{"compound": "diamond cubic Si", "space_group": "Fd-3m", "system": "Zn on Si's site next to interstitial Co, net spin 1 μB at charge 0 and 2 μB at charge -1", "method": "r2SCAN", "remark": "the spin is unsure; such values missed their lab check", "PL band width W(0 K) for electron capture by the 0 state [eV]": 0.09, "emission FWHM at 0 K for hole capture in charge state -1 [eV]": 0.05}
{"compound": "baddeleyite-type hafnium oxide", "system": "Si–W defect pair (Si_Hf–W_Hf), spin state with total moment 1 μB for defect charge -1 and 2 μB for defect charge -2, metastable form of the defect at charge -1", "method": "HSE06", "remark": "may be a broken-symmetry spin state; the host also self-traps holes; such values missed their lab check", "emission FWHM at 0 K for hole capture in charge state -2 [eV]": 0.49}
{"compound": "4H-silicon carbide", "system": "Mg–C defect pair (Mg_Si–C_i), Si(k) site, total magnetization 0 μ_B (q = 0) and 1 μ_B (q = -1)", "method": "HSE06", "remark": "such values missed their lab check", "emission FWHM at 0 K for hole capture in charge state -1 [eV]": 0.37}
{"compound": "wurtzite aluminum nitride", "space_group": "P6_3mc", "system": "Os at the Al position (Os_Al), total magnetic moment 2 μB for q = +3 and 1 μB for q = +2", "method": "DD-r2SCAN", "remark": "such values missed their lab check", "PL band width W(0 K) for electron capture by the +3 state [eV]": 0.47}